Simulation summary

Within DFT-LDA, MgSiO3 (space group C2/m) (-3% (100) biaxial strain) is found to have a longest distance from Si to its first shell of neighbours of 1.677 Å and a strain normal to the (100) plane of 3.247 %. Within GGA-PBE, Lu2CuGa8 (space group P4/mmm) is found to have a density of states within about 0.4 eV of the Fermi level of 0.373 states/eV per atom.